Computed values

TcAlSi [P4/nmm], (001) surface
functional: r2SCAN meta-GGA
work function: 3.11 eV

tetragonal Cr3N2 [#139]
functional: r2SCAN meta-GGA
bulk modulus: 187 GPa

rhombohedral GaAlO3 [#161]
functional: r²SCAN, averaged at 300 K, over all directions
mean hole mass: 2.06 mₑ

hexagonal ThCoSi (10-13) [#194]
functional: r2SCAN meta-GGA
surface energy: 1.47 J/m²

triclinic Al6TeO12 [#2]
functional: Boltzmann equation in r²SCAN
share of the lattice thermal conductivity that is tunnelling between modes at 300 K by the Boltzmann equation in r2SCAN: 4.69 %
ratio of the best direction's lattice thermal conductivity to the worst's at 300 K by the Boltzmann equation in r2SCAN: 2.10
lattice thermal conductivity in r2SCAN at 300 K in the worst direction: 10.1 W/(m K)
mean width of the phonons, as a share of their frequency, at 300 K by the Boltzmann equation in r2SCAN: 0.78 %
mean lattice thermal conductivity at 300 K by the Boltzmann equation in r2SCAN: 15.84 W/(m K)

orthorhombic AlGeAs [#44]
functional: r²SCAN+rVV10
volume: 22.9 Å³ per atom

tetragonal AlP [#136], compare: structure
functional: DFT-LDA
computed band gap in LDA: 1.65 eV
experimental value: AlP (F-43m): band gap 2.5 eV (300 K)

trigonal Cd2(CN2)F2 [#164]
functional: HSE06 hybrid DFT
computed band gap: 3.36 eV

Ge3P4 [Pnma], (100) surface
functional: r2SCAN meta-GGA
remark: may be polar
surface energy: 0.34 J/m²

rhombohedral Na2SnGeI3Br3 [#146]
functional: r²SCAN+rVV10, for one domain at 0 K
size of the longitudinal piezoelectric coefficient d along c: 65.2 pC/N

orthorhombic BaPbFeNbO6 [#39]
functional: r²SCAN+U
largest atomic moment: 3.94 μB
magnetisation: 0.00 T
lead of parallel spins over the best other order: -16 meV per magnetic atom

orthorhombic Li2CrTi9N12 [#65], wavelength: 633, thickness: 10
functional: r2SCAN meta-GGA
least plasma energy over polarisations: 3.23 eV
ratio of the second-greatest to the greatest of the three principal plasma energies: 0.89
reflectance at 633 nm: 25 %
plasmonic quality −ε1/ε2 at 633 nm: 0.00
lightness L*: 60
redness a*: 0.00

Nb3SI7 [C2/m]
functional: r²SCAN+D4
density: 5.14 g/cm³
energy above competing phases: -18 meV/atom

alpha-VO(SO4) [#85]
functional: r²SCAN+U
formation energy: -1.91 eV per atom
experimental value: VO(SO4) (phase not stated): formation enthalpy -312.5 kcal/mol (298 K)

CaLaMg2Au3Te2 [P4/nmm]
functional: r2SCAN meta-GGA
bulk modulus: 56 GPa

monoclinic KAsTeS [#9]
functional: at 0 K, r²SCAN+rVV10
largest clamped Pockels coefficient r: 16.77 pm/V
largest clamped n³r: 480.0 pm/V
clamped n³r over the permittivity along the field in the best direction: 39.50 pm/V